Simulation summary

Within HISS, LaMnGe [Pmmn] (+−+− spin arrangement) is found to have a net spin moment of 0.00 Bohr magnetons per atom. L12 Ni3In (+4.5% shear deformation between [001] and [110]) was studied in MS2, where its net spin moment equals 0.27 Bohr magnetons per atom. Ti3VCrN5 [R3m] (biaxially strained by +1% in the (0001) plane) was studied in DFT-PBEsol, where its net spin moment equals 0.20 Bohr magnetons per atom. Within N12, BaVO2H [P4/mmm] is found to have a net spin moment of 0.00 Bohr magnetons per atom. V2TaC2 [C2/c] (on the lattice of Zr2TaC2) was studied in AM05, where its net spin moment equals 0.13 Bohr magnetons per atom. CoAu2AgIn [P3m1] was studied in DFT-r2SCAN, where its net spin moment equals 0.33 Bohr magnetons per atom. Within DFT-r2SCAN, CoAuAl [F-43m] (remark: not the ground state) is found to have a net spin moment of 0.62 Bohr magnetons per atom. Na2IrF6 [P-31m] (at a pressure of 2.5 GPa) was studied in DFT-PBEsol, where its net spin moment equals 0.11 Bohr magnetons per atom.